Calculated properties

According to r²SCAN, trigonal AlMg8O (P3m1, #156) has a formation energy per atom of -0.49 eV/atom. According to r²SCAN+rVV10, CuCdMnPtO6 (Pmma) has a net magnetization of 0.20 μ_B/atom. According to r²SCAN+rVV10, 1T-germanium diiodide has a D_calc of 5.09 g/cm3, a signed distance to the hull of all other phases (positive above) of -42 meV/atom and an atomization energy per atom of 2.63 eV/atom. Experiment gives GeI2 (P-3m1) a cohesive energy of 2.31 eV per atom (heats of formation). At the r²SCAN+rVV10 level, Tl2GeS4 (P21/c) shows a D_calc of 5.46 g/cm3, a signed distance to the hull of all other phases (positive above) of 35 meV/atom and an atomization energy per atom of 3.40 eV/atom. At the r²SCAN level, cubic magnesium sulphide (MgS) (F-43m, #216) (temperature: 300) shows a c-axis lattice thermal conductivity at 300 K from the Boltzmann transport equation with r2SCAN of 43.33 W/m·K. At the G₀W₀@r²SCAN (with r²SCAN's spin-orbit coupling added) level, trigonal Ag3YTe3 (P-31m, #162) shows a calculated spin-orbit-corrected G0W0 minimum direct gap of 1.63 eV and a calculated energy of the minimum direct gap above E_g in G₀W₀ with SO coupling of 0.00 eV. At the the Boltzmann equation for a metal (on r²SCAN's electron-phonon coupling, with PBEsol's spin-orbit correction) level, orthorhombic TaSc4N5 (Immm, #71) shows an electronic mean free path ℓ at T = 300 K from r²SCAN, with any spin–orbit coupling correction included of 5.1 nm, a ρ_ph(300 K) of 48.06 uOhm cm, a ρ(300 K) for 8 nm × 8 nm wire (r2SCAN, SOC-corrected where applicable) of 37.7 uOhm cm, an electron Drude lifetime τ_D at T = 300 K from r2SCAN, with spin–orbit correction if any of 5.1 fs, a resistivity anisotropy ρ_max/ρ_min (r2SCAN, with any spin-orbit correction) of 3.72 and a minimum over directions of the phonon-limited resistivity ρ at 300 K (r2SCAN, with SOC correction if any) of 30.86 uOhm cm. At the r²SCAN+rVV10 level, Pt2ThSe4 (C2/m) shows a V/N of 23.8 Å³/atom.